First-principles data

When the gas-phase reaction RuO4 + B(OH)(OSiH3)2 → RuO3(OB(OSiH3)2)(OH) (second reactant: a molecular model of boron's hydroxyl; surface modeled: silica) is calculated with ωB97M-V//ωB97X-D3(BJ), the κ$_{Eck}$ at 100 °C for the highest-lying TS is 1.8, the κ$_{Eck}$ at 200 °C for the highest-lying TS is 1.5, the κ$_{Eck}$ at 300 °C for the highest-lying TS is 1.3 and the κ$_{Eck}$ at 400 °C for the highest-lying TS is 1.2.
We ran LAK on r2SCAN geometries on an O atom (bonded to 2 Ga and 1 Zn; 3.56 Å from the defect) at interstitial H (charge -1; as a hydroxyl; nearest metals Ga at 2.4 Å, In at 2.5 Å, Zn at 2.5 Å, In at 2.8 Å and In at 2.8 Å) in amorphous InGaZnO$_4$ quenched at 270 K/ps (remark: such values missed their lab check; a learned potential made the glass; metals trap two of the electrons, and in HSE06 such forms are almost never as stable as charge +1; includes a lasting rearrangement of the glass) and found that its ¹⁷O NMR quadrupolar coupling parameter C_Q is 5.21 MHz.
When an In atom (bonded to 6 O; 2.90 Å from the defect) at an O vacancy holding two H (charge +2; as one H on metal and a hydroxyl; the missing O was bonded to 2 In and 2 Ga; nearest metals Ga at 1.8 Å, Ga at 2.2 Å, In at 2.4 Å, In at 2.5 Å and Zn at 3.5 Å) in amorphous mixed oxide of indium, gallium and zinc in the atomic proportions 4:2:3 is calculated with DFT-r2SCAN (remark: such values missed their lab check, which had only other elements; a learned potential made the glass; the sign means little, as η is near 1), the QCC C_Q for In-115 is -182 MHz and the quadrupole asymmetry parameter η is 0.96.
We ran PBEsol + Boltzmann transport on L12 ScGa3 [Pm-3m] (remark: the same calculation in r2SCAN missed its lab check) and found that its EMFP at 295 K (ρλ product / phonon-limited resistivity) is 7.65 nm and its current-weighted mean electron scattering length λ$_{mfp}$ at 295 K is 8.61 nm.
When Cu$_8$BaAs$_4$ [#87] (cell and coordinates from the r²SCAN meta-GGA) is calculated with r2SCAN + SOC + Boltzmann transport with a constant mean free path (remark: not checked against measurements), the three-axis-averaged transverse orbital Δρ/ρ(0) at Bℓ = 100 T nm (ℓ the mean free path) is 2.2 %, the three-axis-averaged transverse orbital Δρ/ρ(0) at Bℓ = 1000 T nm (ℓ the mean free path) is 53 %, the orbital Δρ$_∥$/ρ$_0$ averaged over three axes at Bℓ = 100 T·nm is 1.1 % and the orbital Δρ$_∥$/ρ$_0$ averaged over three axes at Bℓ = 1000 T·nm is 22 %.
When interstitial Mo in wurtzite GaN [P63mc] (net spin 2 μB at charge +4 and 3 μB at charge +3, in a metastable form at charge +4) is calculated with HSE06 + one-dimensional multiphonon theory (remark: from an extrapolated curve; other routes probably dominate; such values missed their lab check badly, and real capture can be far faster), the direct NMP electron capture cross section, 300 K, charge state +4 is 2.2e-24 cm², the direct NMP electron capture cross section, 450 K, charge state +4 is 6.6e-23 cm², the electron capture coefficient C$_n$ at room temperature by direct multiphonon capture, initial charge state +4 is 5.7e-17 cm³/s and the activation energy of the electron capture cross-section near 300 K, charge state +4 is 0.19 eV.
When the gas-phase dissociation NbO(OH)2 → NbO(OH) + OH is calculated with PBE0-D3(BJ)//ωB97X-D3(BJ) (remark: not checked against measurements), the BDE at 0 K is 5.20 eV.
When a Si atom (bonded to 3 O at 1.64 to 1.65 Å and 1 Si at 2.49 Å; 1.4 Å from the defect's centre; 4.1 Å into the amorphous SiO2 from the interface) at an O vacancy (charge 0; 5.2 Å into the amorphous SiO2 from the interface) in a stack of SiO$_2$/Si(001) (model 2) is calculated with r2SCAN ΔSCF on HSE06 geometries (remark: atoms' shifts narrowly missed their lab check; one small model of the interface; the frozen core made Si's shifts 12% too large in test molecules; includes this model's interface dipole), the Si 2p core-level shift relative to the mean binding energy inside defect-free Si is 3.61 eV.
When an O atom (bonded to 1 Ga and 3 Zn; 1.88 Å from the defect) at an O vacancy holding one H (charge -1; as H on metal; the missing O was bonded to 2 In and 2 Zn; nearest metals Zn at 2.0 Å, In at 2.1 Å, In at 2.3 Å, Zn at 2.4 Å and Ga at 2.7 Å) in amorphous mixed oxide of indium, gallium and zinc in the atomic proportions 2:1:2 is calculated with DFT-r2SCAN (remark: such values missed their lab check; a learned potential made the glass; it may ionize in a larger cell; metals trap two of the electrons, and in HSE06 such forms are almost never as stable as charge +1), the ¹⁷O NMR quadrupolar coupling parameter C_Q is -2.14 MHz and the quadrupole asymmetry parameter η is 0.85.
We ran detailed balance with unit sticking on rev-vdW-DF2 on N$_2$H$_4$ on Cu(111) (remark: this method missed its lab check on binding energies) and found that its base-10 logarithm of the desorption rate constant in s⁻¹ at 200 °C is 8.0, its base-10 logarithm of the desorption rate constant in s⁻¹ at 300 °C is 9.2 and its base-10 logarithm of the desorption rate constant in s⁻¹ at 400 °C is 10.1.
We ran r2SCAN molecular dynamics on the recoil ejection of SiH2 from the surface of Si(100)(2×1) with H–Si–Si–H dimers after taking up 1.7 × 10¹⁴ HCl/cm² (single 6.457 eV recoil event, entire SiH$_2$ fragment knocked perpendicularly away from the surface, initially held by 2 Si–Si bonds with its Si atom 1.82 Å lower than the highest atom, lateral cell area 1.18 nm², 0 K) and found that its ΔE$_{pot}$ at 8.46 fs is 0.92 eV, its ΔE$_{pot}$ at 18.2 fs is 2.55 eV, its ΔE$_{pot}$ at 29.19 fs is 3.94 eV, its ΔE$_{pot}$ at 47.46 fs is 5.34 eV, its ΔE$_{pot}$ at 83.46 fs is 5.40 eV and its ΔE$_{pot}$ at 141.5 fs is 5.08 eV.
We ran harmonic transition-state theory on optB88-vdW//rev-vdW-DF2 on breakdown of Mo(C$_2$H$_5$)I$_3$ already adsorbed on molybdenum (110) into MoI$_3$* and C$_2$H$_5$* (remark: the same calculation in rev-vdW-DF2 missed its lab check on barriers; the barrier may be too low, as DFT didn't follow the whole path) and found that its log10 of the forward rate constant in s⁻¹ at 200 °C is 9.5, its log10 of the forward rate constant in s⁻¹ at 300 °C is 10.1 and its log10 of the forward rate constant in s⁻¹ at 400 °C is 10.5.
When the gas-phase dissociative electron attachment e⁻ + GaMe2(NMe3) → GaMe(NMe3) + CH3⁻ is calculated with ωB97M-V//ωB97X-D3(BJ) (remark: not checked against measurements), the 0 K thermochemical threshold energy is 1.59 eV.
We ran B2GP-PLYP-D3(BJ)//ωB97X-D3(BJ) on the gas-phase ion-pair formation e⁻ + Ru(CO)3(NMe3) → Ru(CO)3⁻ + NMe3⁺ + e⁻ (remark: not checked against measurements) and found that its 0 K thermochemical threshold energy is 7.52 eV.
We ran rev-vdW-DF2//r2SCAN+rVV10 on the reaction Al(acnac)* + Hacnac(g) → Al(acnac)2* + H* (on O) (acnac = 4-iminopent-2-en-2-olate) at a top Al atom (originally bonded to 3 O) on amorphous Al$_2$O$_3$ with an unpassivated surface (1.11 nm^2 surface supercell) (remark: not checked against measurements; a state may be metastable; crowded by its periodic images; one patch of a glass that a learned potential made) and found that its ΔE$_{uptake}$ of the ligand is -1.97 eV.
When an O atom (in a molecule with no bond to the surface; bonded to H and C; accepting an H bond from O, donating an H bond to O) of intact adsorbed iPrOH on OH-terminated amorphous SiO$_2$ (4.1 OH nm⁻²) (areal coverage of 0.69 per square nanometer) is calculated with r2SCAN on r2SCAN+rVV10 geometries (remark: one small patch, and a learned potential made the glass; the surface is metastable, as it has a lower form), the ground-state Bader charge of O is -1.24 e, the net Bader charge of the core-ionized oxygen atom, core-hole charge included is -0.75 e and the change in adsorbate Bader electron population from the ground state to the core-hole state (overestimates electron transfer) is 0.12.
We ran B2GP-PLYP-D3(BJ)//ωB97X-D3(BJ) on the dissociative (e,2e) ionization of gas-phase Mo(NH$_2$)$_2$ to NH$_2$⁺ and neutral Mo(NH$_2$) (remark: not checked against measurements; a structure keeps a stray imaginary mode) and found that its 0 K thermochemical threshold energy is 14.75 eV.
When the reaction Zr-O + NH3 → Zr-NH2 + H-O of one molecule with one Zr-O bond in ZrO$_2$ in the amorphous state (scission of a representative 2.05 Å bond, with 7 O around the attacked zirconium and 3 Zr around the leaving oxygen, whose other bonds lie 98° and 140° from it) is calculated with PBE0-D3(BJ) on r2SCAN+rVV10 geometries (remark: a learned potential made the glass; the attacked bond doesn't fully break), the calculated transition-state band gap at Γ is 5.49 eV and the calculated product-state energy gap of the cell at the Gamma point is 5.49 eV.
When Al/Co-terminated CoAl(110) with one Al atom 4.1 Å below the surface replaced by S is calculated with r2SCAN+rVV10 on rescaled rev-vdW-DF2 geometries (remark: the same calculation in rev-vdW-DF2 missed its lab check on pure metals; the slab may have a lower magnetic state), the substitution energy ΔE$_{sub}$ (S reservoir: H$_2$S gas minus H$_2$, Al reservoir: solid Al) is 2.82 eV.
We ran r2SCAN+rVV10 on an unsupported (010) nanosheet comprising 6 cationic layers of m-HfO$_2$ (P21/c) (each surface carrying 1 added H$_2$O per 26 Å²) (remark: not checked against measurements; sensitive to the arrangement of H) and found that its bulk-referenced out-of-plane strain between cation planes 1 and 2 (labeled from the higher-vacuum-level side) is -0.1 %, its bulk-referenced out-of-plane strain between cation planes 2 and 3 (labeled from the higher-vacuum-level side) is 0.3 %, its bulk-referenced out-of-plane strain between cation planes 3 and 4 (labeled from the higher-vacuum-level side) is -0.1 %, its bulk-referenced out-of-plane strain between cation planes 4 and 5 (labeled from the higher-vacuum-level side) is 0.3 % and its bulk-referenced out-of-plane strain between cation planes 5 and 6 (labeled from the higher-vacuum-level side) is 0.1 %.
We ran ωB97M-V/SMD//B3LYP-D4 on the third transition state in the aqueous cleavage of the B-O bond of B(OH)2-OSi(OH)3 (a cluster model of borosilicate glass) by HF with HCl (3 further explicit waters, etchant at 1 mol/L, its parts already together, associative path; at this point: B-O breaks) and found that its B–O(leaving group) Wiberg bond index is 0.26, its IAO partial charge of the central B is 1.02 e and its intrinsic atomic orbital (IAO) charge of the departing oxygen is -0.83 e.
When a periodically ordered alloy containing 1 Sn_Al per 8 Al lattice sites in AlN [#186] (wurtzite phase, neutral Al$_7$SnN$_8$ cell with P3m1 symmetry, sheared on the (10-10) plane in the [-12-10] direction, all other stresses relaxed to zero) is calculated with RPBE (remark: not checked against measurements; earlier instabilities weren't tested), the ideal shear strength τ$_{max}$ (first peak of true stress vs. strain) is 15.9 GPa, the engineering shear strain γ at the ideal shear strength is 24.5 % and the Δτ$_{ideal}$/τ$_{ideal}$(pure host) is -11.4 %.
When gaseous Ni(CO) (name: carbonylnickel) is calculated with binary-encounter-Bethe (BEB) theory on Hartree-Fock orbitals with an ωB97M-V threshold (remark: not checked against measurements; its ionization threshold is unsure; Hartree-Fock's electronic state may differ from DFT's), the electron-impact total ionization cross section (TICS) at 8 eV is 0.0348 Å², the electron-impact total ionization cross section (TICS) at 10 eV is 0.186 Å², the electron-impact total ionization cross section (TICS) at 12 eV is 0.536 Å², the electron-impact total ionization cross section (TICS) at 15 eV is 1.08 Å², the electron-impact total ionization cross section (TICS) at 20 eV is 2.07 Å² and the electron-impact total ionization cross section (TICS) at 30 eV is 3.82 Å².
We ran PBE0-D3(BJ)/SMD//B3LYP-D4 on the aqueous cleavage of the Sn-O bond of Sn(OH)3-OZn(OH)(H2O)2 (a cluster model of an oxide of In, Ga, Zn or Sn, such as IGZO or ITO) by HF with H3O⁺ (pathway with the new ligand coordinating to the metal first, 3 additional explicit waters, preformed etchant complex at 1 mol/L) (remark: this method missed its lab check; in ωB97M-V/SMD it lies below a neighboring minimum, so is no barrier from that side; includes the metal's uptake of water; the metal may hold too few waters; forms with a further bridge, which can be much lower, were left out) and found that its Gibbs free energy change from the isolated reactants to transition state 3 (tin–oxygen bond scission) at 25 °C is -135.5 kJ mol⁻¹.
We ran DD-RSH-CAM on tin on the tellurium site in α-TeO$_2$ and found that its minimum Sn–O interatomic distance in charge state 0 is 1.92 Å, its distance of the Sn atom from the lattice site, charge 0 is 0.41 Å, its minimum Sn–O interatomic distance in charge state -2 is 2.09 Å and its distance of the Sn atom from the lattice site, charge -2 is 0.23 Å.
When the P21/c monoclinic phase of ZrO$_2$ with C dopants occupying 3.12% of cation sites (relaxed lattice parameters and positions (zero stress), one Zr$_{31}$CO$_{64}$ SQS, no configurational averaging) is calculated with r2SCAN+rVV10, the effective coordination number of C is 3.0, the average first-shell bond length of C is 1.284 Å, the effective coordination number of Zr is 6.7, the average first-shell bond length of Zr is 2.140 Å, the effective coordination number of O is 3.3 and the average first-shell bond length of O is 2.098 Å.
We ran DFT-PBEsol on Ag$_2$K [#194] (cell and coordinates from the r²SCAN meta-GGA) and found that its ρ₀λ product along a (constant mean free path approximation) is 19.5 ×10⁻¹⁶ Ω m², its (ρ₀λ)_c, constant mean free path is 21.9 ×10⁻¹⁶ Ω m² and its ρλ product (constant mean free path, from the direction-averaged conductivity) is 20.3 ×10⁻¹⁶ Ω m².
When Ag substituting for Al at the Σ3 (112)[1-10] symmetric tilt grain boundary in NiAl with the CsCl structure (Al substitutional site, 1.3 Å off the boundary plane, 1 solute/0.80 nm²) is calculated with DFT-r2SCAN (remark: not checked against measurements), the segregation energy relative to a substitutional site in bulk NiAl (negative = favorable segregation) is -0.40 eV.
When bismuth on the silicon site in β-Si$_3$N$_4$ (μ$_{tot}$(q = 0) = 1 μB, μ$_{tot}$(q = -1) = 0 μB, q = 0 in a metastable atomic configuration) is calculated with HISS (remark: it has rearranged away from the named sites; one charge is never the lowest (negative U)), the mass-weighted lattice relaxation ΔQ between the 0 and -1 charge states is 1.14 amu^½ Å and the maximum ionic displacement between the 0 and -1 charge states is 0.11 Å.
When the aqueous conversion of [Cd(C3H4N2)(H2O)5]²⁺ (octahedral, singlet, ligand bound by 1 ring N, protonated at ring N) to [Cd(C3H4N2)(H2O)6]²⁺ (pentagonal bipyramidal, singlet, ligand bound by 1 ring N, protonated at ring N) (balanced by liquid water; ligand, in any protonation state: pyrazole) is calculated with ωB97M-V/SMD//B3LYP-D4 with 12 explicit outer waters and a learned potential's vibrations (remark: not checked against measurements; unsure by about 10 kJ/mol), the standard Gibbs energy change (ΔG°, 25 °C) is 14.0 kJ mol⁻¹.
We ran CCSD(T)//ωB97X-D3(BJ) on dissociative ionization of gas-phase TiOI by electron impact to give TiO⁺ + I + 2e⁻ (remark: not checked against measurements; some of this molecule's thresholds have a large triples correction) and found that its 0 K thermochemical threshold energy is 10.12 eV.
When nitrogen in an interstitial position in zinc-blende AlP [#216] is calculated with r2SCAN with HSE06 band edges (remark: a lower state may be missing; a charge may not be stable), the highest stable defect charge state is 2 e.